SevenNet-l3i5 (machine-learned potential) run on Ca2GeS3 [C2/c] finished: lowest optical phonon at the zone centre (negative if imaginary) = -65.10 cm⁻¹
MACE-MPA-0 (machine-learned potential) run on SnAgCl3 [P1] finished: lowest optical phonon at the zone centre (negative if imaginary) = 37.40 cm⁻¹
DFT-PBEsol run on Mg4Zn4S7Se [P3m1] finished: lowest optical phonon at the zone centre (negative if imaginary) = 26.73 cm⁻¹
DFT-PBEsol run on hcp elemental magnesium [P63/mmc], biaxial ε∥ = +2%, (0001) plane (remark: doubtful: the k-mesh, or the interpolation on it, may be too coarse) finished: lowest optical phonon at the zone centre (negative if imaginary) = 130.1 cm⁻¹
rVV10 run on TaHf2S2Se4 [Cm] finished: lowest optical phonon at the zone centre (negative if imaginary) = 58.05 cm⁻¹
hybrid DFT (HSE06) run on CdCa2Ba [Cmcm] finished: lowest optical phonon at the zone centre (negative if imaginary) = 47.52 cm⁻¹
MACE-MPA-0 (machine-learned potential) run on TiSc2Sr3O9 [P-3m1] finished: lowest optical phonon at the zone centre (negative if imaginary) = -102.7 cm⁻¹
hybrid DFT (HSE06) run on SnNiRu2 [P4/mmm] finished: lowest optical phonon at the zone centre (negative if imaginary) = 86.55 cm⁻¹
rVV10 run on C24H20ClNO2Se2 [P-1] finished: lowest optical phonon at the zone centre (negative if imaginary) = 21.54 cm⁻¹
SevenNet-l3i5 (machine-learned potential) run on Fe4RuMn5 [P4/mmm] (remark: doubtful: it relaxed to a cell whose proportions differ from the given one's by over 8%) finished: lowest optical phonon at the zone centre (negative if imaginary) = 62.91 cm⁻¹
DFT-PBEsol run on Ir13Mn3 [Amm2] (remark: not the ground state) finished: lowest optical phonon at the zone centre (negative if imaginary) = 94.97 cm⁻¹
PET-MAD-S 1.6 (machine-learned potential) run on AlGaIn4Sb6 [Cm] finished: lowest optical phonon at the zone centre (negative if imaginary) = 38.85 cm⁻¹
PET-MAD-S 1.6 (machine-learned potential) run on Cs3Cu2Cl3IBr [I-4m2] finished: lowest optical phonon at the zone centre (negative if imaginary) = -36.79 cm⁻¹
SevenNet-l3i5 (machine-learned potential) run on SnGaYSi [P4/mmm] finished: lowest optical phonon at the zone centre (negative if imaginary) = 18.84 cm⁻¹
MACE-MPA-0 (machine-learned potential) run on Ga5CoLa [P4/mmm] finished: lowest optical phonon at the zone centre (negative if imaginary) = 31.86 cm⁻¹
DFT-PBEsol run on SnPt2Pu2 [P4/mbm] finished: lowest optical phonon at the zone centre (negative if imaginary) = 53.61 cm⁻¹
PET-MAD-S 1.6 (machine-learned potential) run on PbAlPd2 [P21/c] finished: lowest optical phonon at the zone centre (negative if imaginary) = 50.04 cm⁻¹
DFT-PBEsol run on GaCu2AuHf4 [R-3m] finished: lowest optical phonon at the zone centre (negative if imaginary) = 57.80 cm⁻¹
DFT-PBEsol run on Ti3In5 [Cmmm] finished: lowest optical phonon at the zone centre (negative if imaginary) = 84.78 cm⁻¹
PET-MAD-S 1.6 (machine-learned potential) run on BaCaZnS3 [Cmcm] finished: lowest optical phonon at the zone centre (negative if imaginary) = 50.35 cm⁻¹
SevenNet-l3i5 (machine-learned potential) run on Ni3PdFe3Co [Imm2] finished: lowest optical phonon at the zone centre (negative if imaginary) = 46.65 cm⁻¹
DFT-PBEsol run on NiYKCl6 [P312] finished: lowest optical phonon at the zone centre (negative if imaginary) = 45.50 cm⁻¹
DFT-PBEsol run on CoAgAl [P3m1] finished: lowest optical phonon at the zone centre (negative if imaginary) = 49.91 cm⁻¹
DFT-PBEsol run on Ag3Na2RbP2 [R-3m] finished: lowest optical phonon at the zone centre (negative if imaginary) = 55.74 cm⁻¹
PET-OMAD-S (machine-learned potential) run on Al5ScIn2N8 [Cm] finished: lowest optical phonon at the zone centre (negative if imaginary) = 89.12 cm⁻¹
DFT-PBEsol run on Zn2LuSbO6 [R3] finished: lowest optical phonon at the zone centre (negative if imaginary) = 88.94 cm⁻¹, mean electronic relative permittivity = 4.521, long-wavelength refractive index (mean over directions) = 2.126, birefringence (extraordinary less ordinary index) = -0.034
PET-OMat-S (machine-learned potential) run on Mo4CrSc [C2/m] finished: lowest optical phonon at the zone centre (negative if imaginary) = 135.3 cm⁻¹
DFT-PBEsol run on Ta2Ba3NaO9 [P-3m1] finished: lowest optical phonon at the zone centre (negative if imaginary) = 49.44 cm⁻¹
PET-OMat-S (machine-learned potential) run on Au2Nb [Immm] finished: lowest optical phonon at the zone centre (negative if imaginary) = 74.20 cm⁻¹
DFT-PBEsol run on Sn2InAg4Sb [Pmm2] finished: lowest optical phonon at the zone centre (negative if imaginary) = 28.63 cm⁻¹
SevenNet-0 (machine-learned potential) run on ZnCo2Fe [Fm-3m] finished: lowest optical phonon at the zone centre (negative if imaginary) = 162.7 cm⁻¹
rVV10 run on C18H10Cl2 [P-1], 2 GPa finished: lowest optical phonon at the zone centre (negative if imaginary) = 30.43 cm⁻¹